Calculated properties

PET-OMat-S (machine-learned potential) run on CoPt8 (space group I4/mmm), at 5 GPa finished: average volume per atom = 15 Å³ per atom
DFT (r2SCAN) run on Mn2MgO3 (space group Immm, No. 71) (remark: not the ground state) finished: average volume per atom = 10 Å³ per atom